Q: What does r²SCAN+SOC give for a neutral Sb interstitial in Sn6Sb2TeSe3 [P-1] (36-atom cell)?
A: The D(E) averaged from about 0.4 eV below to about 0.4 eV above E$_{F}$ is 0.311 states/eV per atom.

Task: estimate the LAK result for an oxygen-for-carbon substitution (O$_{\mathrm{C}}$) in rhombohedral TiTaCN [R3m] (1/7 substitution).
Answer: D(E) averaged from about 0.4 eV below to about 0.4 eV above E$_{F}$ 0.356 states/eV per atom

Task: estimate the DFT-HSE06 result for the (11$\bar{2}$0) hexagonal ZrAgAl surface [P$\bar{6}$m2] (9.0 Å slab).
Answer: D(E) averaged from about 0.2 eV below to about 0.2 eV above E$_{F}$ 0.733 states/eV per atom

Q: What does DFT-HSE06 give for cubic Mo$_{6}$CuPt [Pm$\bar{3}$]?
A: The ΔE$_{mix}$ vs. Pm$\bar{3}$n Mo$_{3}$Pt and Pm$\bar{3}$n Mo$_{3}$Cu is -22.99 meV/atom.

Task: estimate the HSE12 result for monoclinic Ti$_{2}$Pd$_{3}$Au$_{4}$ [C2/m].
Answer: D(E) averaged from about 0.4 eV below to about 0.4 eV above E$_{F}$ 0.278 states/eV per atom

Q: What does DFT-HSE06 give for tetragonal Sc$_{3}$Ir$_{2}$Sn [P4/mmm]?
A: The D(E) averaged from about 0.4 eV below to about 0.4 eV above E$_{F}$ is 0.299 states/eV per atom.

Task: estimate the DFT-r2SCAN result for a neutral tantalum antisite on the tungsten site (Ta$_{\mathrm{W}}$) (8-fold site) in tetragonal TaW$_{2}$Mo$_{4}$ [I4mm] (35-atom cell, chemical potentials of the pure elements).
Answer: ΔE$_{f}$ -0.51 eV

Q: What does TPSS give for the (100) orthorhombic Pb$_{2}$SnS$_{3}$ surface [Immm] (4.1 Å slab) (remark: doubtful: it includes the strain energy of another functional's geometry)?
A: The surface energy is 0.15 J/m².

Task: estimate the DFT-PBEsol result for orthorhombic Ca$_{2}$Ir$_{2}$Ga [Immm].
Answer: D(E) averaged from about 0.4 eV below to about 0.4 eV above E$_{F}$ 0.487 states/eV per atom

Q: What does DFT-r2SCAN give for a niobium-for-scandium substitution (Nb$_{\mathrm{Sc}}$) in tetragonal Mg$_{6}$LaSc [P4/mmm] (1/4 substitution)?
A: The D(E) averaged from about 0.4 eV below to about 0.4 eV above E$_{F}$ is 0.533 states/eV per atom.

Task: estimate the DFT-r2SCAN result for monoclinic FeRuPd$_{6}$Ni$_{4}$ [C2/m].
Answer: VRH Poisson's ratio 0.317, isotropic aggregate V$_{P}$ 5.337 km s⁻¹, v$_{t}$ (polycrystal) 2.764 km s⁻¹ and Θ$_{D}$ (elastic) 388.2 K

Task: estimate the mBEEF result for monoclinic Ti$_{2}$Mo$_{3}$Si$_{4}$ [P2$_{1}$/c] (remark: doubtful: it includes the strain energy of another functional's geometry).
Answer: E$_{f}$ -0.49 eV per atom

Q: What does PBEsol+U give for cubic Cs$_{2}$InCrCl$_{6}$ [Fm$\bar{3}$m] (remark: not the ground state)?
A: The total magnetic moment per atom is 0.30 μB per atom.

Q: What does DFT (LDA) give for tetragonal Y$_{4}$AgIn [P4/mmm]?
A: The D(E) averaged from about 0.4 eV below to about 0.4 eV above E$_{F}$ is 1.227 states/eV per atom.

Q: What does DFT (LDA) give for the (10$\bar{1}$0) trigonal Cd$_{6}$S$_{2}$Se$_{3}$Te surface [P31m] (12.9 Å slab)?
A: The EA is 4.72 eV.

Q: What does DFT-r2SCAN give for the (001) surface of VPd2NiGe2 [P-4m2] (6.6 Å film)?
A: The total magnetic moment per atom is 0.41 μB per atom.

Task: estimate the r²SCAN+rVV10 result for In3AlN4 [R-3m].
Answer: atomic volume 11.4 Å³/atom

Q: What does DFT-r2SCAN give for trigonal K$_{3}$HfNb$_{2}$O$_{9}$ [P$\bar{3}$m1]?
A: The lattice parameter along the a axis is 5.718 angstrom and the length of lattice vector c is 7.004 angstrom.

Task: estimate the PET-OMat-S (machine-learned potential) result for Sb substituting for Si (site 1 of 2) in NbMoSi2C4 [P3m1] (1 in 8).
Answer: ΔE$_{sub}$ 2.62 eV

Task: estimate the mBEEF result for a rhenium-for-vanadium substitution (Re$_{\mathrm{V}}$) in tetragonal zircon bismuth vanadium tetraoxide [I4$_{1}$/amd] (1/6 substitution) (remark: doubtful: it includes the strain energy of another functional's geometry).
Answer: ΔE$_{sub}$ 5.33 eV

Q: What does DFT (LDA) give for As substituting for N (next to 2 Mg and 4 Zr) in MgZr3N4 [I4/mmm] (1 in 20)?
A: The D(E) averaged from about 0.4 eV below to about 0.4 eV above E$_{F}$ is 0.223 states/eV per atom.

Q: What does HSE03 give for monoclinic V$_{2}$NiSi$_{2}$ [C2/m]?
A: The calculated band gap is 0.00 eV.

Q: What does TASK give for trigonal SrCaZn$_{2}$Sn$_{2}$ [P3m1]?
A: The calculated band gap is 0.00 eV.

Task: estimate the DFT-PBEsol result for a gold-for-silver substitution (Au$_{\mathrm{Ag}}$) in monoclinic Ag$_{2}$HgSnSe$_{2}$Te$_{2}$ [C2] (1/8 substitution).
Answer: ΔE$_{sub}$ 0.28 eV